Calculated properties

Calculations on InScAl6N8 [P3m1] with r2SCAN+SOC yield an electron band mass of 0.53 m_e.